Compound & Symmetry & Functional & Bulk over shear modulus & Longitudinal sound speed [km/s] & Transverse sound speed [km/s] & Mean sound speed [km/s] & Debye temperature [K] & Minimum lattice thermal conductivity [W/(m K)] \\
\hline
PdHfF6 & P-31c & r²SCAN & 1.54 & 3.28 & 1.94 & 2.15 & 262 & 0.67 \\